tetragonal Ga3Al2N2P3 (I-4m2) / PET-MAD-S 1.6 (machine-learned potential) / atomic volume: 16 Å3/atom
orthorhombic BaMg2O3 (barium magnesium oxide) (Immm), under 8 GPa pressure / HSE06+BSE / E_B of the lowest-lying direct exciton: 0.606 eV / index of refraction n at a wavelength of 589 nm accounting for electron-hole attraction: 2.012